| Crystal | Symmetry | Case | Method | Result |
|---|---|---|---|---|
| lead titanium oxide (Pb₉TiO₁₁) | P4 | - | HSE06+D3 | formation energy -1.37 eV per atom |
| intermetallic ScNiGa | Pnma | - | r²SCAN | formation energy -0.68 eV per atom |
| MgB₁₂C₂ | Imma | - | the study of doping limits (r2SCAN, against HSE06's band edges) | p-type doping limit above the valence-band top -0.01 eV; n-type doping limit below the conduction-band bottom 0.59 eV |
| palladium aluminum germanide (Pd₄AlGe₃) | Cm | (101) facet | r²SCAN | surface energy 1.03 J/m² |
| intermetallic Hf₂InGa₂ | P4/mbm | (310) facet | r²SCAN | surface energy 1.34 J/m² |
| β-Pd₂As | - | (101̄1) facet | r²SCAN | surface energy 0.79 J/m² |
| intermetallic NdDy₃ | P6₃/mmc | (101̄0) facet | r2SCAN+rVV10 | work function 3.29 eV |
| phosphorus trioxide | I4̄3m | - | an optimally tuned hybrid (PBE-based) | calculated excess of the least direct gap over the band gap, by the optimally tuned hybrid 0.00 eV; tuned share of exact exchange at short range 51.7 %; spread of the Wannier function that it's tuned on 5.39 Å² |